| Formula | Space group | Functional | Computed smallest direct gap [eV] |
|---|---|---|---|
| cesium magnesium fluoride (CsMgF<sub>3</sub>) | Pm-3m | TASK | 10.46 |